## In2SnSbTe4 (P2/m, No. 10)
r2SCAN+rVV10 results
volume-normalized absorption cross section of a small nanosphere in water (400–700 nm): 10 μm²/μm³
volume-normalized absorption cross section of a small nanosphere in water (700–1350 nm): 3.0 μm²/μm³

## Cu2Te3 (C2/m)
r2SCAN+rVV10 results
DOS at EF: 0.38 per eV per atom

## La6Co13Sb (I4/mcm, No. 140)
r²SCAN results
average partial charge on lanthanum by Bader partitioning: 1.05 e
average partial charge on cobalt by Bader partitioning: -0.34 e
average partial charge on antimony by Bader partitioning: -1.88 e

## C4H8BrNO2 (P212121, No. 19)
HSE06 results
theoretical direct band gap: 5.87 eV
theoretical band gap with SOC: 5.74 eV
theoretical direct band gap with SOC: 5.74 eV

## PuOs2 (P63/mmc, No. 194)
r²SCAN results
E_f: -0.2 eV atom⁻¹

## ZrF4 (I41/amd)
r²SCAN results
CBM effective mass: 8.50 m₀

## Sr2IrIn2 (C2/m, No. 12)
r²SCAN results
Re(ε) at 633 nm: -0.61
ε2 at 633 nm: 15

## Sr2RhSi (R3m)
r2SCAN+rVV10 results
Rh 4d electron count per atom (filled states): 8.7
centre of gravity of the occupied Rh 4d states with respect to the Fermi energy: -2.63 eV
Si 3p electron count per atom (filled states): 3.2
centre of gravity of the occupied Si 3p states with respect to the Fermi energy: -2.80 eV

## Ba2LaF8 (I4/mmm, No. 139)
r²SCAN results
DOS at EF: 0.50 per eV per atom

## Ba5In2Sb6 (Pbam, No. 55), Sb-121 Mossbauer data
r2SCAN+rVV10 results
mean isomer shift δ with respect to InSb: 0.38 mm/s

## Sr2CdAsP (Cmc21, No. 36)
r2SCAN+rVV10 results
dNN(Cd–P): 2.62 Å
dNN(Cd–As): 2.81 Å
dNN(Sr–P): 2.98 Å

## Ca8Au2N3 (C2/m, No. 12)
r²SCAN results
average partial charge on calcium by Bader partitioning: 1.34 e
average partial charge on gold by Bader partitioning: -2.26 e
average partial charge on nitrogen by Bader partitioning: -2.08 e

## hexagonal diiron phosphide
r²SCAN results
unscreened Drude plasma energy: 2.12 eV
minimum unscreened ħω_p over polarizations: 1.90 eV
lowest plasmon frequency: 23.44 eV
solar absorptance of an opaque sample: 43 %
visible light transmission (VLT) through a 10 nm film: 20 %
energy width ΔE of the hyperbolic window: 0.00 eV

## Zn2MnSbO6 (P1, No. 1)
r2SCAN+U results
dNN(Mn–O): 1.91 Å
dNN(Sb–O): 1.95 Å
dNN(Zn–O): 1.96 Å

## Co7Al (Fm-3m, No. 225)
r²SCAN results
saturation magnetization: 1.53 T
Fermi-level spin polarization: -68 %

## CaMg3Ni2 (P6/mmm, No. 191)
r²SCAN results
plasma energy: 4.62 eV
rms band velocity at the Fermi level: 5.35 ×10⁵ m/s
bulk resistivity × electron mean free path: 13.1 ×10⁻¹⁶ Ω m²
lowest Drude plasma frequency: 3.88 eV
largest principal plasma frequency: 5.81 eV
product of resistivity and electron mean free path along the most favourable axis: 9.19 ×10⁻¹⁶ Ω m²

## LaFe2Si (R3m)
r²SCAN results
La magnetic moment: -0.26 Bohr magnetons
Si magnetic moment: -0.04 Bohr magnetons

## YZnTe2 (Amm2, No. 38)
r2SCAN+rVV10 results
reflectance (λ = 450 nm): 37 %
reflectance (λ = 550 nm): 35 %
reflectance (λ = 633 nm): 33 %
reflectance (λ = 650 nm): 33 %

## AgSn2Sb2 (C2/m)
r2SCAN+rVV10 results
mean atoms-in-molecules (AIM) basin volume for Ag: 20.5 Å³
mean atoms-in-molecules (AIM) basin volume for Sn: 27.6 Å³
mean atoms-in-molecules (AIM) basin volume for Sb: 31.4 Å³

## CsK2Te2 (P21/m, No. 11)
r2SCAN+rVV10 results
DOS at EF: 0.049 per eV per atom

## Sc2Ru3Cu (R-3m, No. 166)
r²SCAN results
L*: 85
a* value: 2
CIELAB b*: 2
chroma in the CIE L*a*b* colour space: 3

## (C8H14N2)Br2 (P-1, No. 2)
HSE06 results
theoretical direct band gap: 4.73 eV
theoretical band gap with SOC: 4.63 eV

## BaPdInGa (R3m, No. 160)
r²SCAN results
reflectance dip wavelength: 480 nm
minimum reflectance of the dip: 25 %

## HoBi2O4Br (P4/mmm, No. 123)
r²SCAN results
mean atoms-in-molecules (AIM) basin volume for Ho: 12.7 Å³
mean atoms-in-molecules (AIM) basin volume for Bi: 20.1 Å³
mean atoms-in-molecules (AIM) basin volume for O: 13.2 Å³
mean atoms-in-molecules (AIM) basin volume for Br: 32.7 Å³